{"formula": "In5P2AsSb2", "sg": "F222", "case": "Fe_In (next to 4 Sb), 1 out of 15", "xc": "DFT-PBEsol", "remark": "doubtful: the moment doesn't fit the electron count, so bands are partly filled on this k-mesh", "net spin moment of the cell [μB]": 3.741, "largest spin moment on one atom [μB]": 2.816}
{"formula": "WCr4Al", "sg": "F-43m", "case": "neutral W_Cr, 24-site supercell", "xc": "AM05", "density of states within about 0.4 eV of the Fermi level [states/eV per atom]": 0.690}